Calculated properties

HfZr2VN4 (#187) by r²SCAN -> ρ_ab (phonon-limited, 300 K) 118.1 μΩ-cm, phonon contribution to the c-axis resistivity at 300 K 57.21 μΩ-cm, electron-phonon coupling constant λ 0.743, mean free path of electrons at 300 K 2.202 nm
Ca2AgCuAs2 (#187) by SevenNet-0 (machine-learned potential) -> incompressibility 61 GPa
La3CuNi (Cmcm) by r²SCAN -> crystal density 6.749 g/cm^3, mean nearest-neighbour distance 3.052 Å, a-axis length 5.104 Å, b lattice parameter 20.38 Å, c lattice constant 5.098 Å, average distance between Cu and its 8 nearest neighbours 3.087 Å
Sb2SnSe5 (#1) by SevenNet-l3i5+D3(BJ) (machine-learned potential) -> polycrystalline shear modulus in the Voigt-Reuss-Hill approximation 5.20 GPa, VRH Young's modulus 13.77 GPa, Poisson's ratio (Hill) 0.323, polycrystalline P-wave velocity 1.991 km s⁻¹, shear sound speed (polycrystalline) 1.018 km s⁻¹, θ_D from elastic constants 107.7 K